Calculated properties

LC-ωPBE-D3(BJ)/SMD//B3LYP-D4 run on oxidation of the Si-Si bond of cluster-model silicon, Si(OH)₃-Si(OH)₃, by the HO₂⁻ ion in water, 3 additional explicit waters, etchant concentration 1 mol L⁻¹, via a stepwise oxidation mechanism, not the lowest route located (remark: this method missed its lab check) finished: Gibbs free energy barrier at 25 °C (largest rise from the reactants or any preceding minimum) = 48.9 kJ/mol
DD-PBE0 on HSE06 geometries run on wurtzite GaN (space group P6₃mc, No. 186), defect pair of a cadmium substitutional on gallium and a cadmium substitutional on gallium, charge -1, spin 1/2, about Cs symmetry, nucleus: Ga with 4 N at 1.90 to 1.96 Å, 3.09 Å from the atom with the most spin finished: CQ(⁶⁹Ga) = -9.82 MHz, site spin magnetisation (Voronoi-cell integration) = -0.003 electrons
harmonic transition-state theory on r2SCAN+rVV10//rev-vdW-DF2 run on surface reaction Si₃H₈(ads) → SiH₃SiHSiH₃(ads) + H(ads) on Ni/Si-terminated NiSi(111) initially covered with CO at 8.6 per nm², in-plane cell area 1.16 nm² (remark: the same calculation in rev-vdW-DF2 missed its lab check on clean surfaces' barriers; the surface itself rearranges; the layer rearranges into a higher form than its reference, and a lower one may exist; the barrier may be too high, as the path starts above the reactants' lowest state) finished: log10 of the backward rate constant in site⁻¹ s⁻¹ at 300 °C and unit coverages = 2.1
r²SCAN run on CuAl₂ (space group I4/mcm, No. 140), C16 type finished: lattice parameter a = 5.986 angstrom, c = 4.807 angstrom; vs experiment: a = 6.07, c = 4.89 Å (khatyrkite, X-ray diffraction)
HSE06 on r2SCAN geometries run on amorphous InGaZnO₄ with a low mass density of 5.53 g cm⁻³, In atom (bonded to 5 O; to 4 O without the defect; 2.72 Å from the defect) at an O vacancy with one H 2.5 Å away (charge -1; as H on metal; the missing O was bonded to 4 In; the metals nearest to the vacant site are In at 1.9 Å, In at 2.0 Å, In at 2.5 Å, In at 2.7 Å and Ga at 3.6 Å) (remark: such values missed their lab check, which had only other elements; a learned potential made the glass; metals trap two of the electrons, and in HSE06 such forms are almost never as stable as charge +1; includes a lasting rearrangement of the glass; the sign means little, as η is near 1) finished: ¹¹⁵In nuclear quadrupole coupling constant (C_Q) = 181 MHz
r2SCAN+rVV10 run on AlSb (space group F-43m), Ag on Al's site finished: Bader charge of the Ag atom in charge state 0 = -0.11 e, Bader charge of the Ag atom in charge state -1 = -0.14 e, Bader charge of the Ag atom in charge state -2 = -0.16 e
HSE06 run on cubic diamond (C), defect pair of a substitutional aluminum atom and a lattice vacancy, charge -1, spin 1, about D3d symmetry, nucleus: C with 4 C at 1.53 to 1.55 Å, 2.45 Å from the atom with the most spin, mean of 12 alike finished: ¹³C hyperfine tensor eigenvalue with the smallest absolute value = 3.62 MHz, A(¹³C) principal value (second largest in magnitude) = 3.68 MHz, largest-magnitude principal value of the ¹³C hyperfine tensor = 7.45 MHz, core spin-polarisation contribution to the ¹³C Fermi contact term = -1.21 MHz
CCSD(T)//ωB97X-D3(BJ) run on gas-phase dissociative ionization AlF₃(py) + e⁻ → AlF₃⁺ + C5H5N + 2 e⁻, py: pyridine (remark: not checked against measurements) finished: Eth (thermochemical, 0 K) = 16.41 eV
PBEsol ΔSCF on r2SCAN geometries run on m-HfO₂, defect pair of an indium substitutional on hafnium and a titanium substitutional on hafnium, charge -1, atom: In with 7 O at 2.11 to 2.40 Å, part of the defect (remark: such values missed their lab check, which had only other elements) finished: In 3d core-level shift with respect to In_Hf in the -1 charge state = 0.12 eV
HSE06 on r2SCAN geometries run on AlAs (space group F4̄3m, No. 216), As primary knock-on atom (PKA), single 13.1 eV recoil event, 4 Al nearest neighbours, 144-atom supercell at 0 K, initial velocity ~3° from [100] and 52° from the vector to one of those neighbours, aimed to miss the Al atom 4.3 Å ahead by 1.9 Å (remark: not checked against measurements) finished: trajectory maximum of E_pot − E_pot(perfect crystal) = 11.25 eV
r2SCAN-D4/SMD//B3LYP-D4 run on aqueous cleavage of the Si-O bond of Si(CF₃)(OH)₂-OSiH₃ (a cluster model of a low-k film or a silane's monolayer) by F⁻, 3 additional explicit water molecules, 1 M etchant, associative mechanism (remark: this method missed its lab check; the change with temperature is unreliable) finished: log10(k_Eyring/s⁻¹) per bond at 80 °C with 1 mol/L etchant = 2.8
RPBE run on O diffusion along the Σ13 (510)[001] symmetric tilt grain boundary in fcc Cu (remark: the same calculation in r2SCAN missed its lab check) finished: solute segregation energy from the preferred site in bulk copper (negative for binding) = -1.13 eV
HSE06 run on tetragonal GeO₂, defect pair of an aluminum substitutional on germanium and a nitrogen substitutional on oxygen, charge +1, spin 1/2, about C1 symmetry, nucleus: N with 1 O at 1.42 Å, 1 Al at 1.89 Å and 1 Ge at 1.94 Å, part of the defect and with the most spin (remark: this charge is never the stable one) finished: Np↑ − Np↓ in the atom's PAW sphere = 0.551 electrons
HISS run on near-interfacial V_O defect containing 2 added H atoms, a-HfO₂ on a-SiO₂, 5.5 Å from interface 1 on the amorphous HfO₂ side (remark: one site in one model; a lower structure may be missing; not checked against measurements) finished: total binding energy with respect to 2 isolated H atoms (positive = stable), with the charge state held at +2 = 5.77 eV
r2SCAN+rVV10 on r2SCAN geometries run on Si(100)-(2×1), with one Br on each dimer atom, one impact of a neutral 25 eV F atom, incident along the normal, on a line that passes 0.93 Å from Br 2.1 Å above the top and 0.70 Å from Si at the top, slab at 0 K, at the moment of the greatest force on the projectile (remark: not checked against measurements; one trajectory, not a mean) finished: E_pot relative to the resting slab plus the isolated projectile = 12.93 eV
harmonic transition-state theory on r2SCAN+rVV10//rev-vdW-DF2 run on dissociation of adsorbed N₂H₄ into adsorbed NH₂NH and H on CH₂CHCHCH₂-precovered Ru(0001) (2.0 CH₂CHCHCH₂ per nm²), in-plane cell area 1.02 nm² (remark: the same calculation in rev-vdW-DF2 missed its lab check on clean surfaces' barriers) finished: base-10 logarithm of the forward reaction rate constant in s⁻¹ at 200 °C = 7.3, base-10 logarithm of the forward reaction rate constant in s⁻¹ at 300 °C = 8.4, base-10 logarithm of the forward reaction rate constant in s⁻¹ at 400 °C = 9.2, log10 of the backward rate constant in site⁻¹ s⁻¹ at 300 °C and unit coverages = 0.0
HSE06-D3(BJ)//r2SCAN+rVV10 run on bare GaAs(110), etch step (*As)2(*AsBr)GaBr → the surface without it + GaBr(g) (GaBr leaving; once the site has reacted with 1 Br2), 1.35 nm² cell (remark: not checked against measurements; a spin crossing wasn't calculated; a structure isn't fully relaxed; it's only for a move to another site; its electronic state is in doubt; the saddle may be that of another motion) finished: reaction barrier height = 2.67 eV, activation energy of the reverse reaction starting from the adsorbed products = 1.01 eV
r²SCAN run on a-InGaZnO (In:Ga:Zn = 1:4:1), Ga atom (bonded to 3 O and 1 H; to 4 O without the defect; 1.48 Å from the defect) at an O vacancy holding one H (charge -1; as H on metal; the missing O was bonded to 2 Ga and 1 Zn; nearest metals Ga at 1.5 Å, Ga at 1.5 Å, Zn at 2.1 Å, Zn at 3.5 Å and Zn at 3.6 Å) (remark: such values missed their lab check; a learned potential made the glass; metals trap two of the electrons, and in HSE06 such forms are almost never as stable as charge +1) finished: NQCC C_Q for Ga-71 = 8.8 MHz, asymmetry ηQ of the quadrupole coupling tensor = 0.54
rev-vdW-DF2 run on bare germanium (001) surface with a 2×1 reconstruction, band of the antisymmetric deformation of CH3 bonded to Si (2 modes per cell) at the reacting site after the step SiH3CH3(g) → SiH2CH3* + H* (at the two atoms of one dimer (bare Ge and bare Ge)), in-plane cell area of 2.6 nm² (remark: the product may have lower forms) finished: intensity-weighted ⟨ν̃_harm⟩ = 1398 cm^-1
PBEsol run on amorphous SiO₂ with 4.1 OH/nm², band of the antisymmetric Si-O stretch of O bonded to two Si (mixed with the O-C stretch of CH3 bonded to O; one mode per cell) at the reacting site after the step O-H* + Si(nPr)(OMe)3 → O-Si(OMe)3* + C3H8, in-plane cell area of 1.5 nm² (remark: not checked against measurements; one small patch, and a learned potential made the glass; the product may have lower forms) finished: surface-normal component of the infrared intensity per cell = 50 km/mol
rev-vdW-DF2 with HSE06 band edges run on hexagonal MoTe₂, palladium in an interstitial position, chemical potentials referenced to the elemental phases (remark: a lower state may be missing; not checked against measurements) finished: formation energy (EF = Eg/2) = 0.77 eV, thermodynamically stable charge state at EF = E_VBM + Eg/2 = 0.00 e
rev-vdW-DF2//r2SCAN+rVV10 run on amorphous Al2O3 with 7.2 F per nm², etch step *AlF2 + *O + HF(g) + H2O(g) → *AlF2-F + *O-H + H2O(g), where F is shared with Al (HF splitting its H-F bond over AlF2 and O, with H2O as the proton's relay), at a site with one Al that starts bonded to F at 1.65, F at 1.72, O at 1.79 and O at 1.82 Å, 1.11 nm² cell (remark: not checked against measurements; a better way to the gas may need less; one patch of a glass that a learned potential made; one site of one small amorphous model; other bonds change too; the surface is metastable, as it has a lower form) finished: E_des of the gaseous product = 0.97 eV
ωB97M-V//r2SCAN+rVV10 run on F-terminated bixbyite Y₂O₃(111) (3.1 F nm⁻²), reaction Y(CO)* + 3 F* → Y vacancy + YF3(CO)(g) at a top Y atom (originally bonded to 3 O and 3 F), surface area of 1.94 nm² per cell (remark: not checked against measurements; a state may be metastable) finished: desorption energy of the volatile etch product = 8.71 eV
HSE06 ΔSCF on r2SCAN+rVV10 geometries run on AlN(101̄0) with one OH adsorbed at each top-layer Al site and one H at each top-layer N site, Cl atom (bonded to Al; accepting an H bond from O; one of 3 alike) of intact adsorbed AlCl3, adsorption density 1.08 nm⁻² (remark: not checked against measurements; the surface is metastable, as it has a lower form; a bond of the surface opens) finished: Cl 2p3/2 core-level shift (CLS) from the line of Cl bound to Al in gas-phase AlCl₃ = -2.86 eV
r2SCAN ΔSCF run on 2H-WSe₂ (space group P6₃/mmc, No. 194), defect pair of an oxygen substitutional on selenium and a tantalum substitutional on tungsten, 2H polytype, at the measured lattice, charge -1, atom: O with 2 W at 2.07 Å and 1 Ta at 2.08 Å, part of the defect (remark: such values missed their lab check) finished: O 1s core-level shift with respect to O_Se in the 0 charge state = -0.56 eV, O 1s BE shift due to initial-state effects, relative to the O-on-Se defect at q = 0 = -0.64 eV, O 1s XPS shift due to final-state effects (referenced to oxygen substituting for selenium in the 0 charge state) = 0.08 eV
r²SCAN run on a-InGaZnO (In:Ga:Zn = 3:1:1), O atom (bonded to 3 In and 1 Ga; 3.66 Å from the defect) (the lower in shift of 2 such) at an O vacancy (charge +2; the missing O was bonded to 4 In; nearest metals In at 2.2 Å, In at 2.6 Å, In at 2.7 Å, In at 3.1 Å and In at 3.6 Å) (remark: not checked against measurements; a learned potential made the glass; without the cell's charged background, about 0.2 eV higher per unit of positive charge; with the core hole its sign may differ) finished: O 1s binding energy shift in the initial-state approximation, relative to the O mean in the pristine film = 0.14 eV, O 1s BE shift (initial state only, same atom, defective minus pristine) = -0.11 eV
HSE06 run on regular Si-Si bond with added NH near the interface of SiO2 on Si(001), 0.2 Å from interface 2 on the amorphous SiO₂ side (remark: one site in one model; a lower structure may be missing; not checked against measurements) finished: EB vs. free NH radical, positive if bound, constant charge 0 = 4.50 eV, binding energy relative to the gas-phase NH radical (positive when bound), Fermi energy at the VBM of Si = 4.50 eV, Eb (>0 bound, free NH radical reference) at midgap EF of Si = 4.50 eV, ΔEb (positive if bound) vs. free •NH, EF = Ec of Si = 4.50 eV
G0W0@ωB97X-D3(BJ)//ωB97X-D3(BJ) run on gaseous SbH2I, name: dihydridoiodoantimony (remark: not checked against measurements) finished: vertical ionization energy from occupied level 2 (counted from the HOMO, degenerate levels as one) = 9.8 eV, vertical ionization energy from occupied level 3 (counted from the HOMO, degenerate levels as one) = 10.6 eV, vertical ionization energy from occupied level 4 (counted from the HOMO, degenerate levels as one) = 11.9 eV, vertical ionization energy from occupied level 5 (counted from the HOMO, degenerate levels as one) = 12.8 eV, vertical ionization energy from occupied level 6 (counted from the HOMO, degenerate levels as one) = 18.3 eV, vertical ionization energy from occupied level 7 (counted from the HOMO, degenerate levels as one) = 21.4 eV
HISS run on Si_Hf-H complex near the a-HfO₂/a-InGaZnO₄ interface, 2.6 Å from interface 1 on the amorphous HfO₂ side (remark: one site in one model; its depth differs with its charge; not checked against measurements) finished: E_bind of H (isolated-atom reference, positive = stable against loss of the atom), same charge +1 with and without the atom = 4.80 eV, energy gain on capture of a free H atom (positive if bound), Fermi level at the a-InGaZnO₄ conduction band minimum = 2.84 eV
r2SCAN+rVV10 run on perovskite-type BaTiO₃ co-doped on the Ti sublattice with 1 Sc and 1 Nb per 8 formula units, most stable configuration found, cell and ions fully relaxed, Cm symmetry (remark: not checked against measurements) finished: average bond length dav of Sc = 2.104 angstrom, minimum first-shell bond length R_min of Sc = 2.095 angstrom, effective CN of Sc atoms = 6, greatest distance of any Sc atom from its ideal site = 0.05 angstrom, greatest distance of any O atom from its ideal site = 0.11 angstrom
r2SCAN on HSE06 geometries run on HfZrO4 (space group Pc), Ga on Hf's site next to W on Hf's site, polar orthorhombic phase, Hf and Zr in alternate (001) planes, charge -2, spin 3/2, about C1 symmetry, nucleus: O with 2 Zr at 2.11 to 2.23 Å, 1 W at 2.19 Å and 1 Hf at 2.26 Å, 2.19 Å from the atom with the most spin finished: ¹⁷O quadrupolar coupling constant CQ = -1.90 MHz, site spin magnetisation (Voronoi-cell integration) = 0.081 electrons
r²SCAN run on amorphous ternary oxide containing indium and zinc in a mole ratio of 1 to 2, O atom (bonded to 2 In and 2 Zn; 3.65 Å from the defect) at an O vacancy holding one H (charge +1; as H on metal; the missing O was bonded to 4 Zn; nearest metals Zn at 1.9 Å, Zn at 1.9 Å, Zn at 2.4 Å, Zn at 3.1 Å and Zn at 3.2 Å) (remark: not checked against measurements; a learned potential made the glass; without the cell's charged background, about 0.2 eV higher per unit of positive charge; with the core hole its sign may differ) finished: O 1s binding energy shift in the initial-state approximation, relative to the O mean in the pristine film = 0.12 eV, O 1s BE shift (initial state only, same atom, defective minus pristine) = -0.04 eV